Computed values

ordered Mo0.5W0.5Te2 (#25) / RPA@r2SCAN / energy relative to the composition-weighted average of MoTe2 and WTe2 in their P-6m2 forms -2.983 meV per atom